Crystal  System  Functional  Remark  O 1s binding energy shift without final-state effects, relative to the O average in the defect-free film [eV]  O 1s BE shift (initial state only, same atom, defective minus pristine) [eV]
amorphous In-Ga-Zn oxide (In:Ga:Zn = 3:2:1)  O atom (bonded to 3 In; 3.30 Å from the defect) at interstitial H (charge +1; as a hydroxyl; nearest metals Ga at 2.4 Å, Ga at 2.7 Å, In at 2.8 Å, Ga at 3.1 Å and Ga at 3.4 Å)  DFT (r2SCAN)  not checked against measurements; a learned potential made the glass; without the cell's charged background, about 0.2 eV higher per unit of positive charge; with the core hole its sign may differ  -0.09  0.05